{"formula": "Ga₁₂Al₂CN₁₃", "sg": "C2", "xc": "r2SCAN-L", "remark": "doubtful: the moment doesn't fit the electron count, so bands are partly filled on this k-mesh", "theoretical widest gap in the density of states around E_F [eV]": 1.635, "theoretical highest occupied to lowest unoccupied eigenvalue gap [eV]": 0.000}
{"formula": "FeCo5Ga4", "sg": "P4/mmm", "case": "(110) surface, 6.0 Å film", "xc": "r²SCAN", "magnetic moment per atom [Bohr magnetons per atom]": 0.91}
{"formula": "platinum silicide (PtSi)", "case": "film, in (101) orientation,, ca. 8 Å thick, outermost platinum exchanged for cobalt", "xc": "PBEsol", "average distance from each atom to its closest neighbor [Å]": 2.285, "height difference Δz between the highest and lowest atoms [Å]": 6.945, "distance from a substituted site to the nearest host atom in the film [Å]": 2.166}
{"formula": "MgCu₂In", "sg": "Fm-3m", "case": "(110) surface plane, 4.4 Å thick layer", "xc": "r2SCAN+SOC", "remark": "doubtful", "DOS near E_F (about ±0.2 eV) [states/eV per atom]": 0.283}
{"formula": "NbMo7", "sg": "R-3m", "case": "neutral Nb-on-Mo antisite (site 1 of 3), 32-atom cell", "xc": "r²SCAN", "average displacement of first-nearest-neighbor atoms away from the defect site [Å]": 0.020, "maximum atomic displacement in the host lattice [Å]": 0.023}
{"formula": "NiCu₄", "case": "film, in (110) orientation,, approximately 8 Å thick, {210} in cubic notation, with cobalt replacing the outermost copper", "xc": "vdW-DF-cx", "magnetic moment per atom [Bohr magnetons per atom]": 0.48}
{"formula": "Ga₃Al₄As₇", "sg": "Imm2", "case": "Se atom occupying an As lattice site (Se_{As}) (site 2 of 4), sublattice concentration 1/14", "xc": "HSE06", "theoretical widest gap in the density of states around E_F [eV]": 1.757, "theoretical highest occupied to lowest unoccupied eigenvalue gap [eV]": 0.000}
{"formula": "VCoPt₁₄", "sg": "P4/mmm", "case": "neutral vacant Pt site (Va_{Pt}) (site 2 of 5), 32-atom supercell, referenced to the pure elements", "xc": "MACE-MPA-0 (machine-learned potential)", "formation energy [eV]": 0.75}
{"formula": "Zn₄SSe₂Te", "sg": "Amm2", "case": "neutral Te-on-Zn antisite (Te_{Zn}) (next to 2 S and 2 Se), 32-atom supercell", "xc": "DD-RSH-CAM", "theoretical widest gap in the density of states around E_F [eV]": 1.096, "theoretical highest occupied to lowest unoccupied eigenvalue gap [eV]": 1.096, "total spin magnetic moment of the cell [μ_B]": 2, "largest single-site spin moment (m_max) [μ_B]": 0.685}
{"formula": "B₂NP", "sg": "Pmc2₁", "case": "(110) surface plane, 10.0 Å thick layer", "xc": "HLE17", "conduction band minimum below the vacuum level [eV]": 4.90}
{"formula": "RhZnSn", "sg": "F-43m", "case": "(110) surface plane, 4.3 Å thick layer", "xc": "HISS", "theoretical E_g [eV]": 0.00}
{"formula": "Ca₂LaCu", "sg": "P4mm", "case": "Au atom occupying a Cu lattice site (Au_{Cu}), sublattice concentration 1/8", "xc": "r²SCAN", "substitution energy E_sub [eV]": -1.60}
{"formula": "Sc₆RuTe₂", "sg": "P31m", "case": "Se atom occupying a Te lattice site (Se_{Te}), sublattice concentration 1/6", "xc": "r²SCAN", "substitution energy E_sub [eV]": -0.49}
{"formula": "ZrIBr₂", "sg": "Cmcm", "xc": "r2SCAN+D3(BJ)", "a-axis length [Å]": 11.82, "cell length b [Å]": 7.248, "c [Å]": 6.313}
{"formula": "Te₂As₂S", "sg": "P-1", "case": "free-standing 2D crystal, 2 ML", "xc": "HSE06+D3(BJ)", "theoretical E_g [eV]": 0.58}
{"formula": "Ta₂CoRu₃", "sg": "R-3m", "xc": "PET-OMat-S (machine-learned potential)", "Debye temperature from elastic constants [K]": 347.7}
{"formula": "SbSeCl", "sg": "C2/m", "case": "sheet, 1 layer", "xc": "HSE06+D3", "ionization potential [eV]": 6.48}
{"formula": "TaSn₃S₄Se₄", "sg": "P2/m", "case": "neutral vacant Se site (Va_{Se}) (next to 3 Sn), 24-atom supercell", "xc": "LDA", "DOS near E_F (about ±0.4 eV) [states/eV per atom]": 0.285}
{"formula": "Ti₃PtO", "sg": "I4/mcm", "xc": "r2SCAN+rVV10", "ΔH_f [eV atom⁻¹]": -1.67}
{"formula": "Ru₈GeSi₇", "sg": "P4/mmm", "case": "Sb atom occupying a Si lattice site (Sb_{Si}) (site 5 of 5), 14.3% Sb-doped", "xc": "r²SCAN", "a-axis length [Å]": 4.159, "c [Å]": 12.15, "average bond length at the dopant site (8 nearest neighbors) [Å]": 2.690, "atomic volume change ΔΩ/Ω_0 [%]": 4.989}
{"formula": "LaGa₃", "sg": "C2/m", "case": "(001) surface plane, 13.9 Å thick layer", "xc": "PBEsol", "vacuum work function [eV]": 3.89}
{"formula": "Sc₂Ti₂Ni₈AlGa₃", "sg": "Cm", "xc": "PBEsol", "volume [A^3/atom]": 13.5}
{"formula": "YScN2", "sg": "I41/amd", "xc": "r²SCAN", "harmonic average of the effective mass of holes over crystal directions [m_e]": 0.377}
{"formula": "Cd₃Hg₂ZnSbSe₅", "sg": "P1", "case": "near configuration", "xc": "HSE06", "theoretical widest gap in the density of states around E_F [eV]": 0.885, "theoretical highest occupied to lowest unoccupied eigenvalue gap [eV]": 0.885}
{"formula": "LiCd₂AlSe₄", "sg": "I-4", "xc": "sX-LDA", "theoretical widest gap in the density of states around E_F [eV]": 2.481, "theoretical highest occupied to lowest unoccupied eigenvalue gap [eV]": 2.481}
{"formula": "Cd4HgSeTe4", "sg": "Cm", "case": "(010) surface, 4.5 Å film", "xc": "HSE06", "conduction band minimum below the vacuum level [eV]": 3.29}
{"formula": "Sc4Nb4BiAs3", "sg": "Amm2", "xc": "SevenNet-l3i5 (machine-learned potential)", "maximum phonon frequency at Γ (simulation cell) [cm^-1]": 228.2, "energy of mixing ΔE_mix (reference states: ScNbBi and ScNbAs, both in space group I4/mmm) [meV per atom]": 29.34}
{"formula": "CrCdO₆I", "sg": "P312", "case": "neutral Cr self-interstitial (Crᵢ), 27-atom supercell", "xc": "AM05", "remark": "not the ground state", "total spin magnetic moment of the cell [μ_B]": 9, "largest single-site spin moment (m_max) [μ_B]": 2.113}
{"formula": "CuHgF₅", "sg": "P-1", "case": "neutral vacant F site (Va_{F}) (next to 2 Cu), 28-atom supercell", "xc": "r²SCAN", "total spin magnetic moment of the cell [μ_B]": 1, "largest single-site spin moment (m_max) [μ_B]": 1.075}
{"formula": "FeCo₂SiGe", "sg": "Pmma", "xc": "PBEsol", "ΔH_f [eV atom⁻¹]": -0.32}
{"formula": "α-Zr₂N₂S", "case": "(11-20) surface plane, 7.2 Å thick layer", "xc": "r²SCAN", "ionization potential [eV]": 4.42}
{"formula": "CdZnTe₂", "sg": "R3m", "case": "neutral Te-on-Cd antisite (Te_{Cd}) (site 4 of 4), 48-atom supercell, referenced to the pure elements", "xc": "PET-OMat-S (machine-learned potential)", "formation energy [eV]": 2.13}